Q: What does optB88-vdW//rev-vdW-DF2 give for the dissociation of adsorbed TiF$_{3}$ into adsorbed TiF$_{2}$ and adsorbed F on the Si-terminated (021) surface of C49-TiSi$_{2}$ (indexed with a < c < b) (remark: the same calculation in rev-vdW-DF2 missed its lab check; the surface itself rearranges)?
A: The activation energy from the adsorbed reactant is 0.73 eV.

Task: estimate the ωB97X-D3(BJ) result for gaseous AsHF2⁺ (doublet, cation of: difluoroarsine).
Answer: zero point energy (ZPE) 0.331 eV

Q: What does r²SCAN give for the C-C pair (C$_{Al}$–C$_{Al}$) in sapphire (alumina) (charge state +2) (remark: such values missed their lab check, which had only other elements)?
A: The Al 2p E$_{B}$(defective) − E$_{B}$(pristine) in the initial-state picture for an atom 4.5 Å from the defect centre is 0.78 eV and the Al 2p binding-energy shift from the defect-free crystal in the initial-state approximation (average of 2 atoms 4.6 Å from the defect center) is 0.90 eV.

Q: What does r2SCAN with semicore states give for an O atom (bonded to 1 In and 3 Zn at 1.96 to 2.10 Å) in a-InZnO (In:Zn = 1:3) (defect-free quenched configuration #2) (remark: such values missed their lab check; a learned potential made the glass)?
A: The C_Q (e²qQ/h) of ¹⁷O is 3.41 MHz.

Task: estimate the PBEsol on HSE06 geometries result for the B-B pair (B$_{C}$–B$_{Si}$) in 4H-silicon carbide in P6$_{3}$mc, hexagonal (4H polytype, charge -1, spin 1/2, on the hexagonal site of Si and the quasi-cubic site of C, about Cs symmetry, nucleus: Si with 3 C at 1.89 to 1.91 Å and 1 B at 1.94 Å, 1.94 Å from the atom with the most spin).
Answer: spin density integrated over the atom's Voronoi cell 0.011 electrons

Q: What does r2SCAN+rVV10 give for the band of the O-H stretch of OH bonded to three Y (6 modes per cell) on hydroxylated bixbyite Y$_{2}$O$_{3}$(111) slab carrying 3.1 bridge-bonded OH per nm² (1.9 nm² supercell)?
A: The mean length of the bonds involved in the stretch is 0.961 angstrom and the Cartesian harmonic force constant k coupling the two atoms along their bond is 50.1 eV/Å².

Task: estimate the RPBE-D3//r2SCAN+rVV10 result for OH/monolayer WSe$_{2}$, freestanding (associative (non-dissociative) adsorption at 0.66 nm⁻²) (remark: not checked against measurements).
Answer: electronic adsorption energy ΔE$_{ads}$, exothermic negative -0.61 eV

Q: What does ωB97M-V/SMD//B3LYP-D4 give for the fourth intermediate in the aqueous cleavage of the Si-N bond of Si(NH2)3-N(CH3)SiH3 (a cluster model of SiCN) by water (helped by H3PO4) (3 further explicit waters, etchant at 1 mol/L, associative path; at this point: adduct)?
A: The bond order (Wiberg) of the Si–N linkage to the departing fragment is 0.68, the IAO-derived charge of the silicon center is 1.70 e and the leaving N atom charge (IAO) is -1.01 e.